## La2FeTiAsN3 (P4/nmm)
r²SCAN results
density: 6.45 g/cm³
energy above competing phases: -39 meV/atom
cohesive energy: 5.80 eV/atom

## MgZnSb2 (P42/mmc)
r2SCAN+rVV10 results
density: 4.31 g/cm³
energy above competing phases: 201 meV/atom
cohesive energy: 2.31 eV/atom
states at Fermi level: 0.10 per eV per atom